Calculated properties

Ti₃S₅Se in Cm
functional: r2SCAN+rVV10
ρ_calc: 3.569 g/cm3
mean nearest-neighbour distance: 2.419 angstrom
cell parameter a: 13.07 angstrom
b: 3.431 angstrom
c lattice constant: 8.323 angstrom
β angle of the conventional unit cell: 107.3 deg